Computed values

Compound & Case & Method & Remark & C-Al separation at the saddle point (bond formed in the reaction) [Å] & Si-F separation at the saddle point (bond formed in the reaction) [Å] & Si-C separation at the saddle point (bond broken in the reaction) [Å] & F-Al separation at the saddle point (bond broken in the reaction) [Å] & Lower bound on the imaginary-mode wavenumber of the transition state [cm^-1] \\
\hline
amorphous form of AlOF & ligand transfer F* + Si(CH3)4 → CH3* + SiF(CH3)3, which hands CH3 to a top Al atom (originally bonded to 4 F and 2 O), 1.39 nm² cell & r2SCAN+rVV10 & one site of one small amorphous model; the starting site has a lower form & 2.01 & 2.00 & 2.60 & 3.21 & 127 \\